DFT results

transition-state theory on optB88-vdW//r2SCAN+rVV10 (no better than guessing on published processes) run on adsorbate-free TiN(100) paired with non-crystalline Al2O3 bearing 7.2 OH per square nanometre, initial uptake of bis(cyclopentadienyl)dihydridomolybdenum after the inhibitor bis(dimethylamino)dimethylsilane (100 Pa; a layer with a one-molecule gap in each cell wherever it stays), partial pressure of the precursor: 10 Pa (remark: r2SCAN+rVV10 missed its lab check on sticking probabilities; first steps on ideal surfaces, not a film's selectivity; one patch of a glass that a learned potential made; the limits are for a further step that takes 1 s or no time; the slab has a lower form; this approach missed its lab check on selectivity; uptake on TiN(100) may be too high) finished: lower limit of log10(uptake rate on TiN(100) / uptake rate on Al2O3) at 150 °C = 0.0, log10 of the TiN(100)/Al2O3 uptake rate ratio, upper limit, at 150 °C = 12.2